Calculated properties

Crystal & System & Theory & Remark & ¹⁷⁷Hf isotropic hyperfine parameter a_iso [MHz] & ¹⁷⁷Hf anisotropic hyperfine parameter b (A∥ = a + 2b) [MHz] \\
\hline
monoclinic hafnium dioxide & N–vacancy complex (N(O)–V(O)), charge 0, spin 1/2, on the O site with 4 Hf at a mean 2.20 Å and the O site with 3 Hf at a mean 2.08 Å, about C1 symmetry, nucleus: Hf with 6 O at 2.06 to 2.25 Å and 1 N at 2.19 Å, 6.16 Å from the atom with the most spin & PBEsol on HSE06 geometries & hardly checked against measurements for such a metal; the orbital term is left out, and may be large; the isotropic part lacks core polarization & 21.0 & 0.92 \\